{"formula": "Al6MoTi", "sg": "C2/m, #12", "case": "neutral aluminum vacancy (V_Al) (next to 8 Al, 2 Mo and 2 Ti), relative to the pure elements, supercell of 24 atoms", "xc": "DFT (PBEsol)", "formation energy E_f [eV]": 1.89}
{"formula": "AlGa2P2Sb", "sg": "Imm2, #44", "case": "neutral phosphorus interstitial (P_i), -2.25% equibiaxial strain parallel to (001) ({001} of the underlying tetragonal lattice), 30-atom simulation cell, pure elements as reservoirs", "xc": "MACE-MPA-0+D3(BJ) (machine-learned potential)", "formation energy E_f [eV]": 2.18}
{"formula": "InGaAs2", "sg": "R3m", "case": "neutral As-on-In antisite (site 2 of 2), 32-atom cell, from the pure elements", "xc": "MACE-MPA-0 (machine-learned potential)", "formation energy E_f [eV]": 1.28}
{"formula": "Al3AuLa", "sg": "I4mm, #107", "case": "neutral gold vacancy (V_Au), relative to the pure elements, supercell of 25 atoms", "xc": "PBE+D3", "remark": "doubtful: it includes the strain energy of another functional's geometry", "formation energy E_f [eV]": 2.63}
{"formula": "ordered Mg0.2Zn0.8Te", "sg": "Cm, #8", "case": "neutral zinc vacancy (V_Zn) (site 3 of 4), relative to the pure elements, supercell of 30 atoms", "xc": "PBE+D3", "remark": "doubtful: it includes the strain energy of another functional's geometry", "formation energy E_f [eV]": 1.88}
{"formula": "BiScO2S", "sg": "P-6m2, #187", "case": "neutral oxygen vacancy (V_O) (4-fold site), relative to the pure elements, supercell of 30 atoms", "xc": "LAK", "remark": "doubtful: it includes the strain energy of another functional's geometry", "formation energy E_f [eV]": 3.87}
{"formula": "InAlP2", "sg": "P-4m2", "case": "neutral In-on-Al antisite, 32-atom cell, from the pure elements", "xc": "PET-OMat-S (machine-learned potential)", "formation energy E_f [eV]": 0.77}
{"formula": "InGa2Al3N6", "sg": "Cm", "case": "neutral Al vacancy (site 1 of 3), 36-atom cell, from the pure elements", "xc": "DFT (PBEsol)", "formation energy E_f [eV]": 9.46}
{"formula": "half-Heusler SnPtTi", "case": "neutral tin vacancy (V_Sn), relative to the pure elements, supercell of 24 atoms", "xc": "MACE-MPA-0 (machine-learned potential)", "formation energy E_f [eV]": 3.43}
{"formula": "ordered LiAg2Sn0.5Ge0.5", "sg": "R-3m, #166", "case": "neutral germanium antisite on the lithium site (Ge_Li), relative to the pure elements, supercell of 32 atoms", "xc": "DFT (PBE)", "remark": "doubtful: it includes the strain energy of another functional's geometry", "formation energy E_f [eV]": 1.95}
{"formula": "FeSb2", "sg": "I4/mcm, #140", "case": "neutral iron antisite on the antimony site (Fe_Sb), Fe-rich environment, 24 atoms per supercell", "xc": "DFT (PBEsol)", "formation energy E_f [eV]": 0.84}
{"formula": "α-SnO", "sg": "P4/nmm", "case": "neutral O vacancy, 32-atom cell, O-rich", "xc": "DFT-LDA", "formation energy E_f [eV]": 4.10}